Simulation summary

CuTi<sub>2</sub>P<sub>3</sub>O<sub>12</sub> (Cc); r2SCAN+U; volume 12.6 Å³ per atom
NiCo<sub>3</sub>Fe<sub>4</sub>(321) (Im-3m); r²SCAN; surface energy 2.65 J/m²
MoMgN<sub>2</sub> (P6<sub>3</sub>/mmc); r²SCAN; computed band gap 0.84 eV
AuAs<sub>3</sub> (I-42d); r2SCAN+rVV10; density 7.28 g/cm³; energy above competing phases 166 meV/atom; cohesive energy 3.10 eV/atom; states at Fermi level 0.17 per eV per atom
V<sub>2</sub>RuO<sub>6</sub> (Pc); r2SCAN+U (remark: the magnetic order is undecided); largest atomic moment 0.93 μB; magnetisation 0.26 T
VCrTe<sub>4</sub> (Pnma); r2SCAN+rVV10 (remark: without spin-orbit coupling); computed band gap 0.09 eV
TiNbFe4Sn2 (P4/mmm), (211) surface; r²SCAN; work function 4.02 eV
Sr<sub>7</sub>SnB<sub>6</sub>O<sub>18</sub> (R-3); r²SCAN; formation energy -2.95 eV per atom